orthorhombic lithium titanyl phosphate / G0W0@r2SCAN / calculated difference between the direct and fundamental G0W0 band gaps without excitonic effects: 0.04 eV
CuAuWTe<sub>4</sub> [I222], temperature: 600, bands: hse06, carriers: holes, doping: 19 / strained cells' levels (r2SCAN, without spin-orbit coupling) / DP constant for holes: 1.9 eV
Gd3ScO6 [P21/c] / r²SCAN / shear modulus μ: 66 GPa / modulus of elasticity in tension: 173 GPa
Na4Li8Sn3Bi [Pm-3m] / r²SCAN / plasma energy (minimum over polarisation directions): 3.86 eV / E<sub>p</sub>,mid/E<sub>p</sub>,max of the three principal plasma energies: 1 / solar absorptance of a flat surface: 51 % / visible light transmission (VLT) at 10 nm film thickness: 85 % / localised surface plasmon Q factor (−ε<sub>1</sub>/ε<sub>2</sub>) for 633 nm light: 0.00 / reflectance at 633 nm: 6 %
SnGe<sub>2</sub>O<sub>6</sub> [C2/c] / HSE06 / calculated smallest direct gap: 4.33 eV
Hf<sub>3</sub>BeB<sub>5</sub>(10-11) surface [P-62m] / GGA-PBEsol / work function: 3.70 eV
ZnFeO(PO<sub>4</sub>) [Cc] / r2SCAN+U / ρ: 4.17 g cm⁻³ / energy relative to competing phases: 38 meV atom⁻¹
Cd<sub>2</sub>ZnAlSi<sub>2</sub>As<sub>5</sub>Se [P1] / HSEsol (remark: without LO-TO splitting) / highest Γ-point phonon frequency: 425 cm-1